DFT results

With HSE06 on r2SCAN+rVV10 geometries, we obtain for polar orthorhombic (Pca21) ZrO2 with Mg on 6.25% of the cation sites and compensating vacancies on 3.12% of the O sites (in-plane lattice fixed to the polar phase's (001) plane at -2% biaxial strain, most stable orientation of this phase, one Zr30Mg2O62 special quasirandom structure) (remark: not checked against measurements) a ΔE relative to the m-phase film of 27.7 meV per formula unit. Calculations on orthorhombic antipolar HfO2 (space group No. 61, Pbca) containing aluminum on 6.25% and niobium on 6.25% of its cation sites (in-plane lattice fixed to the polar phase's (001) plane at +2% biaxial strain, most stable orientation of this phase, one Hf28Al2Nb2O64 special quasirandom structure) with r²SCAN (remark: not checked against measurements) yield a ΔE relative to the m-phase film of 107.4 meV per formula unit.